First-principles data

Crystal; Symmetry; Functional; Remark; Calculated band gap [eV]
Sn2ZnMg3; Ibam; r2SCAN; -; 0.00
Bi6MgNb3O18; P1; HSE06; -; 0.85
MoNaCs2Br6; Fm-3m; HSE06; -; 3.10
ScSe; Cmcm; r2SCAN+rVV10; -; 0.00
Sn3O2F2; Pnma; HSE06; -; 3.21
PaCe2Ba3P6; C2/m; HSE06; -; 0.00
Sr7TeI12; R-3; r2SCAN+rVV10; -; 3.90
Sr2AgNpO6; C2/m; HSE06; -; 1.51
C11H12O2; P-1; HSE06; -; 4.11
Ba4PSe2Cl; P2/m; HSE06; -; 1.25
NaRbTeBr6; P312; r2SCAN+rVV10; -; 2.80
RuPrBa2O6; Fm-3m; HSE06; 4f levels left out; 2.26
C5H3NOS; P21/c; HSE06; -; 3.55
IrZrYO6; P-31c; r2SCAN; -; 0.37
Lu2Ge2O7; P4_12_12; GW (G0W0 from r2SCAN); -; 6.52
CuAgK2Cl4; Imma; HSE06; -; 3.84